ordered Zn<sub>0.5</sub>Mg<sub>0.5</sub>Se<sub>0.25</sub>Te<sub>0.75</sub> [No. 160], under uniaxial strain of -2% in the [11-20] direction by DFT (r2SCAN) => strain-induced change in total energy 2.106 meV/atom, uniaxial stress (tension positive) -1.163 GPa
alpha-arsenic telluride, -2% (001) biaxial strain by r²SCAN+D4+SOC => strain-induced change in total energy 4.573 meV/atom, average in-plane normal stress (+ tensile, − compressive) -1.298 GPa
zinc telluride, sheared by +1.5% between the [110] and [001] axes by DFT (r2SCAN) => strain-induced change in total energy 0.673 meV/atom, tangential stress 0.505 GPa
B<sub>2</sub>PAs [No. 122], ε<sub>biax</sub> = +1.6% in the (100) plane, all other strains zero by DFT (r2SCAN) => strain-induced change in total energy 7.562 meV/atom, average in-plane normal stress (+ tensile, − compressive) 5.950 GPa
AlIn<sub>2</sub>AsSb<sub>2</sub> [No. 156], -1% (0001) biaxial strain by PET-OMat-S (machine-learned potential) => strain-induced change in total energy 1.786 meV/atom, average in-plane normal stress (+ tensile, − compressive) -0.900 GPa
Si<sub>3</sub>GeSn<sub>2</sub> [No. 119], +2% (001) biaxial strain by PET-OMat-S (machine-learned potential) => strain-induced change in total energy 6.307 meV/atom, average in-plane normal stress (+ tensile, − compressive) 1.903 GPa
ordered Cu<sub>2</sub>ZrSe<sub>1.5</sub>S<sub>1.5</sub> [No. 8], -4.5% (001) biaxial strain by PET-MAD-S 1.6 (machine-learned potential) => strain-induced change in total energy 29.53 meV/atom, average in-plane normal stress (+ tensile, − compressive) -5.486 GPa
ordered Sn<sub>0.1</sub>Ge<sub>0.3</sub>Si<sub>0.6</sub> [No. 44], +1.5% (100) biaxial strain by GFN1-xTB (tight binding) => strain-induced change in total energy 4.778 meV/atom, average in-plane normal stress (+ tensile, − compressive) 2.136 GPa
moganite (silica), +1.5% (010) biaxial strain by MACE-MPA-0 (machine-learned potential) => strain-induced change in total energy 2.362 meV/atom, average in-plane normal stress (+ tensile, − compressive) 2.076 GPa
Ag<sub>2</sub>MgGeSe<sub>4</sub> [No. 82], under uniaxial strain of +1.6% in the [100] direction by DFT-PBEsol => strain-induced change in total energy 0.517 meV/atom, uniaxial stress (tension positive) 0.416 GPa
chalcopyrite cadmium silicon arsenide [No. 122], +2% (100) biaxial strain by DFT (r2SCAN) => strain-induced change in total energy 5.752 meV/atom, average in-plane normal stress (+ tensile, − compressive) 1.884 GPa
Li4AgCl5 [R3m], +2% uniaxial strain along [1-100], other dimensions held by PET-MAD-S 1.6 (machine-learned potential) => strain-induced change in total energy 0.946 meV/atom, uniaxial stress (tension positive) 0.701 GPa
ordered Mg<sub>0.25</sub>Cd<sub>0.25</sub>Zn<sub>0.5</sub>S [No. 111], -2% (001) biaxial strain by DFT (r2SCAN) => strain-induced change in total energy 4.041 meV/atom, average in-plane normal stress (+ tensile, − compressive) -1.526 GPa
SnInF<sub>5</sub> [No. 71], +1.5% (001) biaxial strain by BEEF-vdW => strain-induced change in total energy 1.623 meV/atom, average in-plane normal stress (+ tensile, − compressive) 1.074 GPa
ordered CdS<sub>0.5</sub>Se<sub>0.5</sub> [No. 160], +1.5% (0001) biaxial strain by DFT (r2SCAN) => strain-induced change in total energy 3.062 meV/atom, average in-plane normal stress (+ tensile, − compressive) 1.347 GPa
In<sub>2</sub>Ca<sub>2</sub>S<sub>5</sub> [No. 164], +0.8% (0001) biaxial strain by rVV10 => strain-induced change in total energy 0.896 meV/atom, average in-plane normal stress (+ tensile, − compressive) 0.693 GPa
ordered Zn<sub>0.25</sub>Mg<sub>0.75</sub>S<sub>0.75</sub>Se<sub>0.25</sub> [No. 160], +1% (11-20) biaxial strain by r²SCAN+D4 => strain-induced change in total energy 1.503 meV/atom, average in-plane normal stress (+ tensile, − compressive) 1.071 GPa
ordered Cs<sub>0.5</sub>K<sub>0.25</sub>Rb<sub>0.25</sub>CaSb [No. 107], under uniaxial strain of -0.5% in the [100] direction by DFT-PBEsol => strain-induced change in total energy 0.098 meV/atom, uniaxial stress (tension positive) -0.156 GPa
ordered MgTe<sub>0.25</sub>Se<sub>0.75</sub> [No. 221], -2% (111) biaxial strain by PET-OMat-S (machine-learned potential) => strain-induced change in total energy 6.802 meV/atom, average in-plane normal stress (+ tensile, − compressive) -2.504 GPa
Sn<sub>3</sub>ZrS<sub>7</sub>Se [No. 156], sheared by +1.12% between the [11-20] and [1-100] axes by DFT (LDA) => strain-induced change in total energy 0.434 meV/atom, tangential stress 0.572 GPa
ordered InAs<sub>0.25</sub>Sb<sub>0.75</sub> [No. 25], +2% (001) biaxial strain by hybrid DFT (HSE06) => strain-induced change in total energy 6.192 meV/atom, average in-plane normal stress (+ tensile, − compressive) 1.237 GPa
indium tantalate [No. 65], under uniaxial strain of +2% in the [100] direction by DFT (LDA) => strain-induced change in total energy 6.095 meV/atom, uniaxial stress (tension positive) 8.641 GPa
AuTa<sub>4</sub> [No. 87], -1% (110) biaxial strain by PET-OMAD-S (machine-learned potential) => strain-induced change in total energy 2.426 meV/atom, average in-plane normal stress (+ tensile, − compressive) -2.228 GPa
Be4Se3O [P-43m], +2% uniaxial strain along [110], other dimensions held by GFN1-xTB (tight binding) => strain-induced change in total energy 3.121 meV/atom, uniaxial stress (tension positive) 3.264 GPa